DFT results

Sc$_8$SeSi$_3$Te$_4$ (R$\bar{3}$m, No. 166), Mo dopant on a Sc site (Mo$_{Sc}$) (next to 3 Si and 3 Te), 1 in 16 by r²SCAN → substitution energy 3.05 eV
Si$_2$Ti (P3$_2$12, No. 153), Bi dopant on a Ti site (Bi$_{Ti}$), 1 in 9 by HSE06 → substitution energy 5.50 eV
Cu$_6$PdZn (P$\bar{6}$m2, No. 187), Mn dopant on a Pd site (Mn$_{Pd}$), 1 in 6 by r²SCAN → substitution energy 0.28 eV
L10 MnPd (P4/mmm), Pb substituting for Mn, 1 in 16 by r2SCAN+rVV10 (remark: doubtful: it includes the strain energy of another functional's geometry) → substitution energy 0.80 eV
PPd$_6$Sn$_2$ (P31m, No. 157), Al dopant on a Sn site (Al$_{Sn}$), 1 in 12 by optPBE-vdW (remark: doubtful: it includes the strain energy of another functional's geometry) → substitution energy -1.08 eV
CSb$_2$Sc$_4$ (I4/mmm, No. 139), Sn dopant on a Sb site (Sn$_{Sb}$), 1 in 10 by BEEF-vdW (remark: doubtful: it includes the strain energy of another functional's geometry) → substitution energy 0.33 eV
In4Al2P3As3 (P3m1), Pb substituting for Al (site 1 of 2), 1 in 8 by AM05 (remark: doubtful: it includes the strain energy of another functional's geometry) → substitution energy 1.51 eV
L12 Pt3Ag (Pm-3m), Zr substituting for Pt, 1 in 24 by r²SCAN (remark: doubtful) → substitution energy -3.48 eV
BaAg2SiSTe3 (Cm), Sb substituting for Si, 1 in 4 by PET-OMat-S (machine-learned potential) → substitution energy 1.29 eV
In$_3$Ti$_5$ (P6$_3$/mcm, No. 193), Pb dopant on an In site (Pb$_{In}$), 1 in 12 by HSE06 (remark: doubtful: it includes the strain energy of another functional's geometry) → substitution energy -0.20 eV
CdGa$_4$O$_7$ (C2/c, No. 15), Ni dopant on a Ga site (Ni$_{Ga}$) (site 2 of 2), 1 in 8 by HSE06 (remark: doubtful: it includes the strain energy of another functional's geometry) → substitution energy 3.01 eV
Ca$_3$LaPd$_4$ (P4/mmm, No. 123), Mg dopant on a Ca site (Mg$_{Ca}$) (next to 6 Ca and 8 Pd), 1 in 12 by r2SCAN+SOC (remark: doubtful: it includes the strain energy of another functional's geometry) → substitution energy 0.34 eV
AuInPd$_2$ (P4/mmm, No. 123), Zn dopant on an Au site (Zn$_{Au}$), 1 in 8 by r²SCAN → substitution energy -0.26 eV
ordered InSe$_{0.75}$S$_{0.25}$ (R3m, No. 160), Pb dopant on an In site (Pb$_{In}$) (site 1 of 4), 1 in 16 by r2SCAN+rVV10 (remark: doubtful: it includes the strain energy of another functional's geometry) → substitution energy 1.49 eV
Ca$_5$SrTe$_6$ (C2/m, No. 12), Se dopant on a Te site (Se$_{Te}$) (site 1 of 2), 1 in 18 by r²SCAN → substitution energy -0.59 eV
Au$_3$BaGa$_2$ (P6/mmm, No. 191), Hg dopant on an Au site (Hg$_{Au}$), 1 in 18 by GGA-PBEsol → substitution energy 0.41 eV
Nb6WCN6 (Cm), O substituting for N (site 3 of 6), 1 in 12 by GGA-PBEsol → substitution energy -0.96 eV
BLaNPt (P4/nmm, No. 129), Y dopant on a La site (Y$_{La}$), 1 in 8 by GGA-PBEsol → substitution energy -0.09 eV
Pb8Se3Te5 (P2/m), Sb substituting for Te (site 1 of 3), 1 in 10 by SCAN+rVV10 (remark: doubtful: it includes the strain energy of another functional's geometry) → substitution energy 1.24 eV
stannite Cu2CdGeSe4 (I-42m), Ru substituting for Cd, 1 in 4 by HSE06 (remark: doubtful: a missing or small moment may come from starting with too little spin, or none) → substitution energy 2.70 eV
CdMg$_2$Te$_4$Zn (Amm2, No. 38), In dopant on a Cd site (In$_{Cd}$), 1 in 4 by TM (remark: doubtful: it includes the strain energy of another functional's geometry) → substitution energy 1.02 eV
C$_5$Mo$_4$SiW$_2$ (P3m1, No. 156), Ga dopant on a Si site (Ga$_{Si}$), 1 in 4 by r2SCAN+SOC (remark: doubtful: it includes the strain energy of another functional's geometry) → substitution energy 0.10 eV
Al$_6$CaPt$_4$ (P$\bar{6}$m2, No. 187), Ge dopant on an Al site (Ge$_{Al}$) (5-fold site), 1 in 18 by MACE-MPA-0 (machine-learned potential) → substitution energy 0.91 eV
CoGaMo (F$\bar{4}$3m, No. 216), Ni dopant on a Co site (Ni$_{Co}$), 1 in 8 by PET-OMat-S (machine-learned potential) → substitution energy 0.31 eV
Fe$_5$Si$_3$U (P4/mmm, No. 123), In dopant on a Si site (In$_{Si}$) (8-fold site), 1 in 12 by PET-OMat-S (machine-learned potential) → substitution energy 2.49 eV
Cd$_4$Hg$_3$Te$_7$ (C2, No. 5), vanadium dopant on a Cd site (site 3 of 4), 1 in 8 by r2SCAN+D3(BJ)-ATM → substitution energy 0.90 eV
IrNZr$_3$ (Cmcm, No. 63), Sn dopant on a Zr site (Sn$_{Zr}$) (15-fold site), 1 in 18 by HSE06 → substitution energy 1.95 eV
IrNb$_3$ (Pm$\bar{3}$n, No. 223), Pb dopant on an Ir site (Pb$_{Ir}$), 1 in 8 by r²SCAN → substitution energy 2.69 eV
Al$_4$CuLa$_2$Pd$_3$ (P$\bar{4}$m2, No. 115), Ni dopant on a Pd site (Ni$_{Pd}$) (4-fold site), 1 in 12 by r2SCAN+rVV10 → substitution energy 0.93 eV
PtRuScSn (I$\bar{4}$m2, No. 119), Sb dopant on a Sn site (Sb$_{Sn}$), 1 in 8 by HSE06 (remark: doubtful: it includes the strain energy of another functional's geometry) → substitution energy 0.23 eV
GaSi$_3$Sr$_4$ (Pmm2, No. 25), As dopant on a Si site (As$_{Si}$) (site 1 of 3), 1 in 12 by PET-OMat-S (machine-learned potential) → substitution energy -0.77 eV
CdHg$_3$SeTe$_3$ (Amm2, No. 38), Bi dopant on a Hg site (Bi$_{Hg}$) (next to 1 Se and 3 Te), 1 in 12 by MS1 (remark: doubtful: it includes the strain energy of another functional's geometry) → substitution energy 1.20 eV